Computed values

Compound	System	Theory	Remark	ε(+2/+1) − E_VBM, a-ZrO2 [eV]
O-deficient site (V_O) with added N close to the a-ZrO2/a-SiO2 interface	a-ZrO2 side of interface 1, d = 0.3 Å	TASK	one site in one model; a metastable level in HSE06; the glass itself may hold the carrier; the defect moves or rebonds away from this site; includes a wider rearrangement of the stack; the same calculation in HSE06 missed its lab check	0.50
a-ZrO2/a-Al2O3 interface with a nearby oxygen vacancy	site with 2 Al and 1 Zr neighbors in amorphous Al2O3, 0.1 Å away from interface 1	HISS	one site in one model; a metastable level in HSE06; the glass itself may hold the carrier; includes a wider rearrangement of the stack; not converged with the cell's size; a lower structure may be missing; the same calculation in HSE06 missed its lab check	5.33